Simulation summary

r²SCAN gives Ru on Ni's site at the antiphase boundary on (110) in NiAl in Pm3̄m (R = 1/2[11̄1], after in-plane sliding away from the ideal structure) (remark: not checked against measurements) a segregation energy at the site closest to the fault plane (negative = bound) of 0.188 eV and a ΔE_seg (most favorable site near the fault, negative = segregation favored) of -0.044 eV.

transition-state theory on r²SCAN+rVV10 predicts that the etch step (*Si)2(*SiH)SiH + HCl(g) → (*Si)2SiHCl + *SiH2 (HCl breaking the Si-Si dimer bond; biaxially strained by +2%) on (2×1) Si(100) with one hydrogen atom chemisorbed on each atom of the surface dimers (lateral cell size: 1.23 nm²) (remark: this method missed its lab check on barriers) has a log base 10 of the number of barrier crossings per second per open site from the gas at 25 °C and 1 Torr of -16.4, a log base 10 of the number of barrier crossings per second per open site from the gas at 250 °C and 1 Torr of -8.0, a log base 10 of the number of barrier crossings per second per open site from the gas at 600 °C and 1 Torr of -3.4 and a log10 of the elementary-step rate constant in s⁻¹ from the adsorbed state at T = 25 °C of -10.2.

RPBE on r²SCAN+rVV10 geometries gives Mn (single atom) / free-standing pristine 1L 1T-PtSe₂ (remark: the same calculation in r2SCAN+rVV10 missed its lab check; may not be converged) an adsorption energy at the most stable site, relative to the isolated atom (positive = bound) of 2.05 eV and an energy at the top of the pass-through barrier, relative to the atom far from the sheet of -0.67 eV.

LAK + Landauer transport gives B at the Σ11 (332)[1-10] symmetric tilt grain boundary in bcc Mo (interstitial, 1.07 solute atoms per nm²) (remark: the same calculation in r2SCAN missed its lab check on pure metals' clean boundaries; may not be converged) a ΔγGB (specific resistance change from the clean GB) of -0.010 fΩ m², an AR of 0.947 fΩ m², an average electron reflection coefficient of 52.3 % and a G/A (Landauer) of 0.5523 ×10¹⁵ S/m².

PBEsol on rescaled r²SCAN geometries predicts that a free-standing 1.21 nm thick (110) film of Rh in Fm3̄m (9 layers of atoms, upper face decorated with ordered chlorine adatoms (9.8 nm⁻²), J ∥ [001], T = 300 K) (remark: not checked against measurements; functionals differ widely on its moments; the adsorbed atoms are so close that they probably repel and overlap) has a ballistic conductance per unit width at E − EF = -0.2 eV of 18.0 G₀/nm, a ballistic conductance per unit width at E − EF = -0.1 eV of 18.6 G₀/nm, a ballistic conductance per unit width at E − EF = +0.1 eV of 20.7 G₀/nm and a ballistic conductance per unit width at E − EF = +0.2 eV of 21.7 G₀/nm.

r²SCAN on HSE06 geometries gives a magnesium divacancy (V(Mg)–V(Mg)) in MgO in Fm3̄m (charge -2, spin 1, about D2h symmetry, nucleus: Mg with 6 O at 2.04 to 2.16 Å, 2.11 Å from the atom with the most spin, mean of 4 alike) a ²⁵Mg quadrupolar coupling constant CQ of 4.40 MHz and an atomic spin population (Voronoi partitioning) of -0.005 electrons.

harmonic transition-state theory on optB88-vdW//rev-vdW-DF2 gives the surface reaction TiBr₄* + H* → TiBr₃* + HBr* on the Si-terminated (111) surface of C54 TiSi₂ (remark: the same calculation in rev-vdW-DF2 missed its lab check on barriers) a 200 °C forward rate constant per site at unit coverages, log10(k/s⁻¹) of 1.1, a 300 °C forward rate constant per site at unit coverages, log10(k/s⁻¹) of 3.3, a 400 °C forward rate constant per site at unit coverages, log10(k/s⁻¹) of 4.8 and a log10 of the reverse rate constant in s⁻¹ at 300 °C, per site at unit coverages of 10.5.

HSE06 ΔSCF gives a Si atom (bonded to 2 Si at 2.39 to 2.45 Å and 1 Ge at 2.46 Å; 0.0 Å from the defect's centre; 0.1 Å into the Si0.75Ge0.25 from the Si0.75Ge0.25/SiO2 interface at the channel's upper face) at a Si dangling bond (backed by two Si and one Ge) (charge -1; 0.1 Å into the Si0.75Ge0.25 from the Si0.75Ge0.25/SiO2 interface at the channel's upper face) in a stack of HfO2/SiO2 on Si0.75Ge0.25(001) strained to Si (remark: atoms' shifts narrowly missed their lab check; one small model of the interface; the alloy is an ordered stand-in; the frozen core made Si's shifts 12% too large in test molecules) a Si 2p BE shift vs. the same atom without the defect of -1.41 eV.

HSE06 on r²SCAN geometries gives germanium (space group Fd-3m) with a substitutional boron concentration of 1.4×10²¹ atoms/cm³ (3.12 at.%) (neutral dopants in a periodic supercell, undoped r2SCAN lattice parameters, without SOC, CBM taken at L) (remark: not checked against measurements) a VBM shift upon doping, with host-core alignment of 0.128 eV, a fraction of spectral weight preserved at the valence band edge of 98 %, a B contribution to the valence band maximum of 2.6 %, a CBM shift upon doping, with host-core alignment of 0.039 eV, an unfolded weight at the conduction band edge Ec of 97 % and a B-projected weight of the conduction-band edge of 2.1 %.

PBE0-D3(BJ)//ωB97X-D3(BJ) predicts that the gas-phase ion-pair formation e⁻ + InCl2(StBu) → InCl2⁻ + StBu⁺ (rearranged) + e⁻ (remark: not checked against measurements) has a thermochemical threshold at 0 K of 5.93 eV.

r²SCAN+rVV10 predicts that CF₃ adsorbate on a fluorinated m-HfO₂(1̄11) slab, 18.3 F atoms/nm² (intact molecule, surface coverage 0.76 nm^-2) (remark: the surface is metastable, as it has a lower form) has a deformation energy of the surface of 0.02 eV, an energy cost of distorting the adsorbate from its free geometry to its adsorbed geometry of 0.01 eV, an interaction energy of the deformed adsorbate and surface of -0.35 eV, a nonlocal vdW term of the adsorption energy of -0.20 eV, a change in zero-point vibrational energy on adsorption of 0.02 eV and a highest harmonic wavenumber of the adsorbate of 1259 cm-1.

HSE06 + Boltzmann transport with a constant relaxation time gives ZrTi₂O in Cmmm (r²SCAN geometry, c < a < b setting) (remark: the same calculation in r2SCAN missed its lab check on Hall coefficients for a constant mean free path; the mean Hall coefficient's sign depends on the scattering that is assumed) a normal Hall coefficient at 295 K (low field along a, negative for n-type conduction) of -2.41 ×10⁻¹⁰ m³/C, an ordinary Hall effect (OHE) coefficient in a weak b-axis magnetic field at 295 K (negative for electrons) of 5.28 ×10⁻¹⁰ m³/C, an ordinary Hall resistivity per unit field ρH/B at 295 K for weak B along c (negative for electron-like conduction) of -1.12 ×10⁻¹⁰ m³/C and an ordinary RH at 295 K (low-field limit, directional average, negative if electron-like) of 0.585 ×10⁻¹⁰ m³/C.

HSE06 gives the B–Si complex (B(Al)–Si(Al)) in w-AlN (lowest-energy configuration for each charge state) (remark: not checked against measurements) a ΔV_rel (q = +1, EF = EV) of -10.6 Å3, an Ω_rel for q = +1 with EF at the conduction-band minimum of -3.6 Å3, a rate of change of the formation energy with equibiaxial tensile strain in (001), charge +1, Fermi level at the top of the valence band of 279 meV/%, a lowest slope of formation energy vs. tensile strain among defect orientations, uniaxial stress along [100], charge +1, Fermi level at the valence band maximum of 64 meV/% and a formation energy change per unit tensile strain under [100] uniaxial stress, highest value over orientations, q = +1, EF at the valence band maximum of 155 meV/%.

ωB97M-V//ωB97X-D3(BJ) predicts that the electron-attachment-induced cleavage of vapor-phase C₂F₅Br into neutral CF₃CFBr and the atomic fluorine anion (parent molecule: bromopentafluoroethane) (remark: not checked against measurements) has a thermochemical threshold at 0 K of 1.63 eV.

r²SCAN ΔSCF on r²SCAN+rVV10 geometries predicts that a B atom (bonded to 3 F, and to O of the surface) of intact adsorbed BF3 on amorphous Al₂O₃ with a surface fluorine density of 7.2 nm⁻² (adsorbed at a surface density of 0.90 × 10¹⁴ per cm²) (remark: its lab check passed, but had no case like this; one small patch, and a learned potential made the glass; the surface is metastable, as it has a lower form; a bond of the surface opens) has a B 1s BE (vs. E_vac of the adsorbate-free surface, one-point calibration to experiment) of 201.21 eV.

HSE06 on r²SCAN geometries gives an O atom (bonded to 2 In and 2 Zn; to 3 In and 1 Zn without the defect; 3.66 Å from the defect) at an O vacancy (charge 0; the missing O was bonded to 4 In; nearest metals In at 1.9 Å, In at 2.0 Å, In at 2.6 Å, In at 2.6 Å and In at 3.6 Å) in amorphous mixed oxide of indium, gallium and zinc in the atomic proportions 3:1:1 (remark: such values missed their lab check; a learned potential made the glass) an electric quadrupole coupling constant C_Q of the O-17 nucleus of -2.65 MHz.